Calculated properties

* monoclinic Hf2Se4Te2Ti [Cm], free-standing 2D crystal, 1L nanosheet: rVV10 near-Fermi-level density of states (DOS, window half-width ≈ 0.2 eV) 0.299 states/eV per atom
* monoclinic Ba2Ca4Sr3 [C2/m]: DFT-r2SCAN near-Fermi-level density of states (DOS, window half-width ≈ 0.2 eV) 1.250 states/eV per atom
* tetragonal Cu2La2Mg [P4/mbm]: DFT-r2SCAN near-Fermi-level density of states (DOS, window half-width ≈ 0.2 eV) 0.845 states/eV per atom
* hexagonal IrMg4PtSi2 [P-6m2], (11-20) surface, film thickness 4.2 Å: DFT-PBEsol near-Fermi-level density of states (DOS, window half-width ≈ 0.2 eV) 0.567 states/eV per atom
* tetragonal FePt5Zn4 [P4/mmm]: BEEF-vdW near-Fermi-level density of states (DOS, window half-width ≈ 0.2 eV) 0.371 states/eV per atom, spin polarization near the Fermi level -34.93 %, largest on-site spin moment 3.042 μB
* monoclinic Al2Co2Ni3 [C2/m], (100) surface, film thickness 7.5 Å: AM05 near-Fermi-level density of states (DOS, window half-width ≈ 0.2 eV) 1.149 states/eV per atom, spin polarization near the Fermi level -52.32 %, largest on-site spin moment 1.522 μB
* orthorhombic Au2La [Imma], (110) surface, film thickness 9.8 Å: MS-PBEl near-Fermi-level density of states (DOS, window half-width ≈ 0.2 eV) 0.681 states/eV per atom
* TaMoN [R3m]: r2SCAN+SOC near-Fermi-level density of states (DOS, window half-width ≈ 0.2 eV) 0.589 states/eV per atom, Fermi velocity averaged over the Fermi surface 3.623 10⁵ m/s
* tetragonal Al4CoGe2Sc2 [I4/mmm], (100) surface, film thickness 8.0 Å: DFT (LDA) near-Fermi-level density of states (DOS, window half-width ≈ 0.2 eV) 0.637 states/eV per atom
* cubic SnTa [P213], (001) surface, film thickness 13.5 Å: DFT (LDA) near-Fermi-level density of states (DOS, window half-width ≈ 0.2 eV) 0.514 states/eV per atom
* BaAg2GaSn [P4/nmm]: r2SCAN+SOC near-Fermi-level density of states (DOS, window half-width ≈ 0.2 eV) 0.484 states/eV per atom
* rhombohedral Ag2Al2Cu [R3m], (11-20) surface, film thickness 8.6 Å: DFT-r2SCAN near-Fermi-level density of states (DOS, window half-width ≈ 0.2 eV) 0.330 states/eV per atom